Calculated properties

1. cubic W (Im-3m, #229), atomic hydrogen adsorbed on the (110) surface, (5 4 -1) vicinal, unreconstructed, [1-11] step direction, terrace width 11.6 Å, 1 H/8.2 Å of step, H at step with 2 W(terrace) + 1 W(edge) neighbours: PBEsol (remark: not checked against measurements; on a coarse k-mesh; may be a saddle) E − E(most stable step site) 0.27 eV